Computed values

| Crystal | Space group | System | Theory | Result |
|---|---|---|---|---|
| C8H6F3NO | P-1 | at 4.5 GPa | B3PW91 | computed direct gap Eg,dir 4.467 eV |
| cadmium tin telluride (CdSnTe2) | P4/mmm | on the lattice of PbSnTe2 | GAM | elastic constant C13 11.77 GPa; elastic constant C33 32.95 GPa; elastic constant C44 14.17 GPa; νH 0.229; longitudinal acoustic velocity (polycrystalline average) 2.573 km s⁻¹; transverse sound velocity vt of the polycrystalline aggregate 1.526 km s⁻¹ |
| hafnium aluminum gallium phosphide (Hf6AlGaP) | P-6 | - | MACE-MPA-0 (machine-learned potential) | elastic constant C44 81.47 GPa; νH 0.306; longitudinal acoustic velocity (polycrystalline average) 4.219 km s⁻¹; transverse sound velocity vt of the polycrystalline aggregate 2.231 km s⁻¹; elastic Debye temperature θD 276.4 K |
| Ag2HgGeSe4 | Pmn2_1 | on the lattice of Ag2HgSnSe4 | HSE | computed direct gap Eg,dir 0.520 eV |